First-principles data

Cs2PbZnO4 (I-4, No. 82) / r2SCAN+SOC / valence spin splitting 0.00 meV / valence spin splitting coefficient α 0.06 eV Å / conduction spin splitting 0.00 meV
C19H16N2OS (P1, No. 1) / r2SCAN+SOC / valence spin splitting 0.00 meV / conduction spin splitting 0.00 meV
AgHgAlF6 (P-31c, No. 163) / r2SCAN+SOC / valence spin splitting 0.00 meV / valence spin splitting coefficient α 0.00 eV Å / conduction spin splitting 0.00 meV / conduction spin splitting coefficient α 0.00 eV Å
Na3AlSb2 (Ibam, No. 72) / r2SCAN+SOC / valence spin splitting 0.00 meV / valence spin splitting coefficient α 0.00 eV Å / conduction spin splitting 0.00 meV / conduction spin splitting coefficient α 0.00 eV Å
TlPbTeI (R3m, No. 160) / r2SCAN+SOC / valence spin splitting 110 meV / valence spin splitting coefficient α 1.6 eV Å / conduction spin splitting 530 meV / conduction spin splitting coefficient α 3.0 eV Å
Rb2PtSe2 (Immm, No. 71) / r2SCAN+SOC / valence spin splitting 0.00 meV / valence spin splitting coefficient α 0.00 eV Å / conduction spin splitting 0.00 meV / conduction spin splitting coefficient α 0.00 eV Å
In3TaO7 (P-1, No. 2) / r2SCAN+SOC / valence spin splitting 0.00 meV / valence spin splitting coefficient α 0.00 eV Å / conduction spin splitting 0.00 meV / conduction spin splitting coefficient α 0.00 eV Å
YIn3Br6 (P21/c, No. 14) / r2SCAN+SOC / valence spin splitting 0.00 meV / valence spin splitting coefficient α 0.00 eV Å / conduction spin splitting 0.00 meV / conduction spin splitting coefficient α 0.00 eV Å
C14H12N2O (P-1, No. 2) / r2SCAN+SOC / valence spin splitting 0.00 meV / valence spin splitting coefficient α 0.00 eV Å / conduction spin splitting 0.00 meV / conduction spin splitting coefficient α 0.00 eV Å
C8H6O2N2S4 (P-1) / r2SCAN+SOC / valence spin splitting 0.00 meV / valence spin splitting coefficient α 0.00 eV Å / conduction spin splitting 0.00 meV / conduction spin splitting coefficient α 0.00 eV Å
RbCdAlF6 (Imma, No. 74) / r2SCAN+SOC / valence spin splitting 0.00 meV / valence spin splitting coefficient α 0.00 eV Å / conduction spin splitting 0.00 meV / conduction spin splitting coefficient α 0.00 eV Å
Cu2ZrTeSe2 (C2/m, No. 12) / r2SCAN+SOC / valence spin splitting 0.00 meV / valence spin splitting coefficient α 0.00 eV Å / conduction spin splitting 0.00 meV / conduction spin splitting coefficient α 0.00 eV Å
Ba3SnS4 (Pmm2, No. 25) / r2SCAN+SOC / valence spin splitting 6 meV / valence spin splitting coefficient α 0.07 eV Å / conduction spin splitting 98 meV / conduction spin splitting coefficient α 0.89 eV Å
Na3Pb2NbS6 (C2/m) / r2SCAN+SOC / valence spin splitting 0.00 meV / valence spin splitting coefficient α 0.00 eV Å / conduction spin splitting 0.00 meV / conduction spin splitting coefficient α 0.00 eV Å
AuAsOSe (P21, No. 4) / r2SCAN+SOC / valence spin splitting 0.00 meV / valence spin splitting coefficient α 0.10 eV Å / conduction spin splitting 32 meV
C9H6Cl4N4O2 (P-1, No. 2) / r2SCAN+SOC / valence spin splitting 0.00 meV / valence spin splitting coefficient α 0.00 eV Å / conduction spin splitting 0.00 meV / conduction spin splitting coefficient α 0.00 eV Å
SrBiO2I (Cmcm, No. 63) / r2SCAN+SOC / valence spin splitting 0.00 meV / valence spin splitting coefficient α 0.00 eV Å / conduction spin splitting 0.00 meV / conduction spin splitting coefficient α 0.00 eV Å
K2NaYCl6 (P21/c) / r2SCAN+SOC / valence spin splitting 0.00 meV / valence spin splitting coefficient α 0.00 eV Å / conduction spin splitting 0.00 meV / conduction spin splitting coefficient α 0.00 eV Å
RbGaZrCl6 (P-31c, No. 163) / r2SCAN+SOC / valence spin splitting 0.00 meV / valence spin splitting coefficient α 0.00 eV Å / conduction spin splitting 0.00 meV / conduction spin splitting coefficient α 0.00 eV Å
NaPb2BiCl8 (P2/m, No. 10) / r2SCAN+SOC / valence spin splitting 0.00 meV / valence spin splitting coefficient α 0.00 eV Å / conduction spin splitting 0.00 meV / conduction spin splitting coefficient α 0.00 eV Å
SbOF3 (Cmcm, No. 63) / r2SCAN+SOC / valence spin splitting 0.00 meV / valence spin splitting coefficient α 0.00 eV Å / conduction spin splitting 0.00 meV / conduction spin splitting coefficient α 0.00 eV Å
La2Ta2O7F2 (C2/m) / r2SCAN+SOC / valence spin splitting 0.00 meV / valence spin splitting coefficient α 0.00 eV Å / conduction spin splitting 0.00 meV / conduction spin splitting coefficient α 0.00 eV Å
As2S3 (diarsenic trisulfide) (R-3m, No. 166) / r2SCAN+SOC / valence spin splitting 0.00 meV / valence spin splitting coefficient α 0.00 eV Å / conduction split off energy 0.25 eV / conduction spin splitting 0.00 meV / conduction spin splitting coefficient α 0.00 eV Å
β-ruthenium tetraphosphide / r2SCAN+SOC / valence spin splitting 0.00 meV / valence spin splitting coefficient α 0.00 eV Å / conduction spin splitting 0.00 meV / conduction spin splitting coefficient α 0.00 eV Å
Na2MgGeS4 (I-4, No. 82) / r2SCAN+SOC / valence spin splitting 0.00 meV / conduction spin splitting 0.00 meV
C12H6N4O2S (P-1, No. 2) / r2SCAN+SOC / valence spin splitting 0.00 meV / valence spin splitting coefficient α 0.00 eV Å / conduction spin splitting 0.00 meV / conduction spin splitting coefficient α 0.00 eV Å
Fr3PaSe4 (Cmmm, No. 65) / r2SCAN+SOC / valence spin splitting 0.00 meV / valence spin splitting coefficient α 0.00 eV Å / conduction spin splitting 0.00 meV / conduction spin splitting coefficient α 0.00 eV Å
K2Mo3As4O20 (C2/c) / r2SCAN+SOC / valence spin splitting 0.00 meV / valence spin splitting coefficient α 0.00 eV Å / conduction spin splitting 0.00 meV / conduction spin splitting coefficient α 0.00 eV Å
C3H7O5P (P21/c) / r2SCAN+SOC / valence spin splitting 0.00 meV / valence spin splitting coefficient α 0.00 eV Å / conduction spin splitting 0.00 meV / conduction spin splitting coefficient α 0.00 eV Å
Ba4GeAs4 (P-43n, No. 218) / r2SCAN+SOC / valence spin splitting 0.00 meV / conduction spin splitting 0.00 meV
LaInS3 (P21/m, No. 11) / r2SCAN+SOC / valence spin splitting 0.00 meV / valence spin splitting coefficient α 0.00 eV Å / conduction spin splitting 0.00 meV / conduction spin splitting coefficient α 0.00 eV Å
KScGe2Br8 (P-1) / r2SCAN+SOC / valence spin splitting 0.00 meV / valence spin splitting coefficient α 0.00 eV Å / conduction spin splitting 0.00 meV / conduction spin splitting coefficient α 0.00 eV Å